{"compound": "AlAu₃Sr₂Zn₄", "space_group": "P-4m2, No. 115", "system": "neutral gold interstitial, 30-atom supercell", "method": "AM05", "electronic DOS in a window of about ±0.4 eV centered on the Fermi energy [states/eV per atom]": 0.428}
{"compound": "CCr₂N₃W₂", "space_group": "P-6m2, No. 187", "method": "DFT-PBEsol", "electronic DOS in a window of about ±0.4 eV centered on the Fermi energy [states/eV per atom]": 0.549, "polycrystalline shear modulus in the Voigt-Reuss-Hill approximation [GPa]": 228.5, "E_Hill [GPa]": 570.3, "elastic stiffness coefficient c11 [GPa]": 692.9, "elastic stiffness coefficient c12 [GPa]": 172.6, "elastic stiffness coefficient c13 [GPa]": 210.0}
{"compound": "(1 0 0)-oriented Al₂Mg₂Zn₃ surface", "space_group": "C2/m, No. 12", "system": "9.1 Å slab", "method": "HSE12", "vacuum work function [eV]": 3.9}
{"compound": "Heusler AlPd₂Sc", "method": "DFT-HSE06", "electronic DOS in a window of about ±0.4 eV centered on the Fermi energy [states/eV per atom]": 0.390}
{"compound": "Li2HgSiSe4", "space_group": "I-42m", "method": "SevenNet-0 (machine-learned potential)", "remark": "without LO-TO splitting", "highest phonon wavenumber at q = 0 (without LO–TO splitting) [cm⁻¹]": 398}
{"compound": "AsMgPSi", "space_group": "I2₁2₁2₁, No. 24", "method": "DFT-HSE06", "cell volume per atom [Å^3/atom]": 22}
{"compound": "Mg4ZnSe5", "space_group": "I-4m2", "system": "(100) surface, 4.1 Å film", "method": "DFT-PBEsol", "calculated electronic band gap [eV]": 2.7}
{"compound": "Nb₇RuTa", "space_group": "Imm2, No. 44", "method": "BEEF-vdW", "remark": "doubtful: it includes the strain energy of another functional's geometry", "ΔE_mix vs. I4/mmm Ta₈Ru and I4/mmm Nb₈Ru [meV atom⁻¹]": 5.859}
{"compound": "B₂BaIrRh", "space_group": "I-4m2, No. 119", "method": "DFT (LDA)", "remark": "doubtful: it includes the strain energy of another functional's geometry", "enthalpy of formation [eV per atom]": -0.5}
{"compound": "CuSO4", "system": "neutral O vacancy (2-fold site) in a sheet, 24-atom cell", "method": "HSEsol", "remark": "doubtful", "IP [eV]": 8.7}
{"compound": "Ir₇Rh₃", "space_group": "P-1, No. 2", "system": "platinum-for-rhodium substitution (next to 12 Ir), 1-in-9 replacement", "method": "r2SCAN+SOC", "electronic DOS in a window of about ±0.4 eV centered on the Fermi energy [states/eV per atom]": 1.037}
{"compound": "Al₃CuPt₄Sr₂", "space_group": "P-4m2, No. 115", "system": "neutral aluminum-on-platinum antisite (site 2 of 3), 30-atom supercell", "method": "DFT-PBEsol", "electronic DOS in a window of about ±0.4 eV centered on the Fermi energy [states/eV per atom]": 0.433}